Calculated properties

Crystal  Space group  Theory  Computed Eg^dir [eV]  Directional harmonic mean hole mass ⟨1/mh*⟩⁻¹ [m₀]
Mg5S2Se2Te  No. 160  HSE06  2.262  0.481